Computed values

1. GaAl2P2As (I-4m2, No. 119): PET-OMAD-S (machine-learned potential) volume per atom 21.1 Å3/atom
2. Mg5ZnS2Se2Te2 (P1): vdW-DF3-opt1 volume per atom 26.3 Å3/atom
3. Al2B3N5 (I-4m2, No. 119), -1% isotropic strain within the (100) plane: r²SCAN volume per atom 7.4 Å3/atom
4. SbInS3 (P2_1/m, No. 11): LDA volume per atom 23.1 Å3/atom